DFT results

rhombohedral ZnInGaO4 (space group R3m, #160), Sn dopant on an In site (Sn_In), ordered structure, +1 charge state
functional: HSE06
distance between Sn and its 6 nearest O neighbours: 2.09 Å
Sn–O bond-stretching force constant (6 nearest O neighbours): 6.1 eV/Å²

Si (space group Fd-3m, #227), ordered alloy with arsenic at a site fraction x = 1/8 on the silicon sublattice, Si7As (P-43m), uncharged cell
functional: PBEsol
average lattice constant a (per host unit cell): 5.450 Å

hydrogen-passivated Si0.5Ge0.5(100)-2×1 surface (one H on each dimer atom), surface Ge atom (bonded to H and 2 Si, and to F of the adsorbate; level with the adsorbate-free surface's top heavy atom) beside reacted XeF2 (split into Xe (with no bond to the surface), F (on Si) and F (on Ge)), adsorbed at a surface density of 0.82 × 10¹⁴ per cm²
functional: r2SCAN on r2SCAN+rVV10 geometries
remark: one random arrangement of the alloy; other products may be lower
ground-state q_Bader(Ge): 0.68 e
Bader charge on Ge in the core-hole state, including the charge of the hole: 0.34 e

surface reaction CHCNC_ads → CHC_ads + CN_ads over Ru(10-15)
functional: harmonic transition-state theory on rev-vdW-DF2
remark: this method missed its lab check on barriers
log10 of the forward rate constant in s⁻¹ at 200 °C: 7.9
log10 of the forward rate constant in s⁻¹ at 300 °C: 9.0
log10 of the forward rate constant in s⁻¹ at 400 °C: 9.8
log10(k_rev/s⁻¹) at 300 °C, per site at unit coverages: -7.4